Within phonons at Γ and the response to a field (r2SCAN+rVV10), Li2Tl2GeTe4 [Ibam] (temperature: 600, bands: hse06, carriers: electrons, doping: 19) is found to have an AMSET input static dielectric constant ε0 of 19.2 and an effective POP energy of 9 meV.

Within r2SCAN, Ti4TaOs(010) surface [C2/m] is found to have a specific surface energy of 2.24 J/m².

InSe3 [P1] was studied in perturbation theory (r2SCAN), where its high-frequency dielectric constant used as input to AMSET equals 8.1.

The (001) surface of Ag2CdGeS4 [I-42m] was studied in r2SCAN, where its valence band maximum below the vacuum level equals 5.37 eV.

CsTlMnCl4(10-1) surface [P21/m] was studied in r2SCAN+U+rVV10, where its valence band maximum below the vacuum level equals 6.04 eV.

Within r2SCAN, La9Co2Pb3 [P-3m1] is found to have a photon-energy span of the hyperbolic band of 0.00 eV, a chroma of 7, a lightness in CIE L*a*b* colour space of 74.9, a colour coordinate a* of 5, a CIE 1976 colour parameter b* of -5 and a lowest principal plasma energy of 2.17 eV.

Nd3GaO6 [Cmc21] was studied in HSE06 with independent particles, where its constringence from HSE06 hybrid-functional bands equals 43.7 and its independent-particle optical dielectric constant from the HSE06 band structure equals 3.64.

ZnSc6S4 [C2/m] was studied in r2SCAN, where its heat of formation equals -1.55 eV/atom.